{"formula": "ruthenium arsenide (RuAs)", "sg": "Pnma, no. 62", "case": "(0 0 1) surface plane, 12.7 Å thick layer", "xc": "LDA", "calculated band gap [eV]": 0.00}
{"formula": "GaAl2PSb2", "sg": "P3m1", "xc": "LDA", "remark": "doubtful: the gap is so narrow that the bands may be crossed or inverted", "calculated band gap [eV]": 0.02}
{"formula": "ordered Sn₀.₂₅Si₀.₂₅Ge₀.₅", "sg": "P4̄m2, no. 115", "xc": "r²SCAN", "calculated band gap [eV]": 0.28}
{"formula": "B3 AlAs", "case": "(1 1 0) surface plane, 18.1 Å thick layer", "measured": "bulk AlAs (zinc blende, F-43m): band gap 2.2 eV (300 K)", "xc": "HSE06@PBE", "calculated band gap [eV]": 1.57}
{"formula": "W2AlN", "sg": "P63/mmc", "case": "(10-10) surface, 12.3 Å film", "xc": "GGA-PBE", "calculated band gap [eV]": 0.00}
{"formula": "marcasite-type RuP2", "sg": "Pnnm", "case": "(100) surface, 12.8 Å film", "measured": "bulk RuP2 (Pnnm): optical gap 0.8 eV (single crystal, 298 K, contains 0.85 wt% Sn from flux, optical absorption edge)", "xc": "r²SCAN", "calculated band gap [eV]": 0.00}
{"formula": "lithium strontium phosphide (Li₄SrP₂)", "sg": "R3̄m, no. 166", "case": "(101̄0) surface plane, 6.1 Å thick layer", "xc": "PBE0@PBE", "calculated band gap [eV]": 1.35}
{"formula": "GaAl2AsSb2", "sg": "Imm2", "xc": "GGA-PBE", "calculated band gap [eV]": 0.57}